formula, symmetry, theory, result
Sn5Ir6B2, "P-62m, #189", PBE, ρ 13.35 g/cm³; energy relative to competing phases -6 meV per atom; E_coh 5.83 eV per atom; total density of states (TDOS) at E_F 0.23 per eV per atom
Zn2Mn3, "Cmcm, #63", r2SCAN, maximum atomic magnetic moment μ_max 3.84 μ_B; net magnetization 0.00 T; spin polarization ratio at the Fermi energy (absolute value) 0.0 %; ferromagnetic stabilization energy relative to the lowest competing magnetic order -65 meV per magnetic atom
Hg2PdMgSr6, "Immm, #71", r2SCAN, ΔE_f -0.35 eV per atom
LiBSe2, I-42d, r2SCAN, ρ 4.10 g/cm³; energy relative to competing phases 0 meV per atom; E_coh 3.87 eV per atom